tetragonal Cu2 Ge1 Mg1 Te4 (space group No. 121) by DFT (r2SCAN) → volume 28 Å³ per atom
tetragonal Mg2 O3 Zn1 (space group No. 139), 16 GPa by rigid-ion Morse (force field) → volume 9 Å³ per atom